Simulation summary

monoclinic zirconium dioxide, Ga_Zr-Cl_O pair, charge -1, spin 1/2, on the O site with 3 Zr at a mean 2.09 Å, about C1 symmetry, nucleus: Zr with 7 O at 2.05 to 2.30 Å, 5.64 Å from the atom with the most spin by DD-PBE0 on HSE06 geometries (remark: this charge is never the stable one) => Voronoi spin population of the atom 0.007 electrons